DFT results

## amorphous In-Ga-O with In:Ga = 1:2, Ga atom (bonded to 4 O; 2.84 Å from the defect) at interstitial H (charge +1; as a hydroxyl; nearest metals Ga at 2.4 Å, In at 2.8 Å, Ga at 2.8 Å, In at 3.0 Å and Ga at 3.1 Å)
LAK on r²SCAN geometries results
remark: such values missed their lab check; a learned potential made the glass
C_Q(⁷¹Ga): 19.0 MHz

## amorphous Ga-Zn-O with Ga:Zn = 1:1, Ga atom (bonded to 4 O at 1.81 to 1.88 Å), pristine, quenched model 3
LAK on r²SCAN geometries results
remark: such values missed their lab check; a learned potential made the glass
C_Q(⁷¹Ga): -6.6 MHz

## amorphous Ga-Zn-O with Ga:Zn = 2:1, Ga atom (with a share of the trapped electrons; neighbours O at 1.92, 2.02 and 2.03 Å; nearest metal Zn at 2.49 Å; 3.87 Å from the defect) at an O vacancy holding one H (charge -1; as H on metal; the missing O was bonded to 2 Ga and 1 Zn; nearest metals Ga at 1.7 Å, Zn at 2.0 Å, Ga at 2.5 Å, Zn at 3.0 Å and Ga at 3.1 Å)
r²SCAN results
remark: such values missed their lab check; a learned potential made the glass; metals trap two of the electrons
C_Q(⁷¹Ga): -31.7 MHz
quadrupolar asymmetry parameter η$_Q$: 0.52

## amorphous In-Ga-O with In:Ga = 1:5, Ga atom (bonded to 5 O; 3.30 Å from the defect) at an O vacancy holding one H (charge -1; as H on metal; the missing O was bonded to 3 Ga; nearest metals Ga at 1.8 Å, Ga at 1.8 Å, Ga at 2.0 Å, Ga at 3.3 Å and Ga at 3.6 Å)
HSE06 on r²SCAN geometries results
remark: such values missed their lab check; a learned potential made the glass; metals trap two of the electrons, and in HSE06 such forms are almost never as stable as charge +1
C_Q(⁷¹Ga): 7.9 MHz

## amorphous In-Ga-O with In:Ga = 2:1, Ga atom (bonded to 4 O at 1.84 to 1.89 Å), pristine, quenched model 3
LAK on r²SCAN geometries results
remark: such values missed their lab check; a learned potential made the glass
C_Q(⁷¹Ga): -10.1 MHz

## amorphous In-Ga-Zn-O (In:Ga:Zn = 3:2:1), Ga atom (bonded to 5 O; 3.97 Å from the defect) at an O vacancy (charge 0; the missing O was bonded to 3 In and 1 Ga; nearest metals Ga at 1.6 Å, In at 2.0 Å, In at 2.6 Å, In at 2.6 Å and In at 3.6 Å)
LAK on r²SCAN geometries results
remark: such values missed their lab check; a learned potential made the glass
C_Q(⁷¹Ga): -13.9 MHz

## amorphous Ga-Zn-O with Ga:Zn = 1:2, Ga atom (bonded to 4 O; 2.64 Å from the defect) at interstitial H (charge +1; as a hydroxyl; nearest metals Zn at 2.4 Å, Zn at 2.5 Å, Ga at 2.6 Å, Zn at 2.7 Å and Ga at 3.4 Å)
LAK on r²SCAN geometries results
remark: such values missed their lab check; a learned potential made the glass; includes a lasting rearrangement of the glass; the sign means little, as η is near 1
C_Q(⁷¹Ga): -7.5 MHz

## amorphous Ga-Zn-O with Ga:Zn = 5:1, Ga atom (bonded to 4 O; 3.24 Å from the defect) at interstitial H (charge -1; as H on metal; nearest metals Ga at 1.5 Å, Ga at 2.7 Å, Ga at 2.8 Å, Ga at 3.2 Å and Zn at 3.4 Å)
HSE06 on r²SCAN geometries results
remark: such values missed their lab check; a learned potential made the glass; usually not the lowest form at this charge
C_Q(⁷¹Ga): -16.2 MHz

## amorphous In-Ga-Zn-O (In:Ga:Zn = 2:3:1), Ga atom (bonded to 4 O at 1.81 to 1.91 Å), pristine, quenched model 3
r²SCAN with semicore states results
remark: such values missed their lab check; a learned potential made the glass
C_Q(⁷¹Ga): 9.8 MHz

## amorphous In-Ga-Zn-O (In:Ga:Zn = 2:1:1), Ga atom (bonded to 4 O; 3.64 Å from the defect) at interstitial H (charge +1; as a hydroxyl; nearest metals Ga at 2.3 Å, In at 2.6 Å, In at 2.8 Å, Ga at 3.1 Å and In at 3.2 Å)
HSE06 on r²SCAN geometries results
remark: such values missed their lab check; a learned potential made the glass; includes a lasting rearrangement of the glass
C_Q(⁷¹Ga): 16.3 MHz

## amorphous In-Ga-Zn oxide (In:Ga:Zn = 1:3:2), Ga atom (bonded to 4 O; 3.91 Å from the defect) at an O vacancy (charge 0; the missing O was bonded to 1 In, 1 Ga and 2 Zn; nearest metals In at 1.5 Å, Zn at 1.8 Å, Ga at 2.0 Å, Zn at 2.5 Å and Ga at 3.6 Å)
LAK on r²SCAN geometries results
remark: such values missed their lab check; a learned potential made the glass
C_Q(⁷¹Ga): 8.2 MHz

## Ga$_2$O$_3$ with an amorphous structure, Ga atom (bonded to 4 O at 1.79 to 1.88 Å), pristine, quenched model 8
LAK on r²SCAN geometries results
remark: such values missed their lab check; a learned potential made the glass; the sign means little, as η is near 1
C_Q(⁷¹Ga): 12.6 MHz